Simulation summary

baddeleyite (ZrO2), Sr at the Zr position complexed with C at the O position (SrZr–CO), charge +1, spin 1/2, on the O site with 3 Zr at a mean 2.09 Å, about C1 symmetry, nucleus: Sr with 6 O at 2.31 to 2.44 Å and 1 C at 2.54 Å, part of the defect, 2.54 Å from the atom with the most spin by HSE06 hybrid DFT (remark: this charge is never the stable one; the isotropic part lacks core polarization) => principal ⁸⁷Sr hyperfine value (smallest in size) 0.38 MHz, principal ⁸⁷Sr hyperfine value (middle in size) 3.17 MHz, principal ⁸⁷Sr hyperfine value (largest in size) 3.35 MHz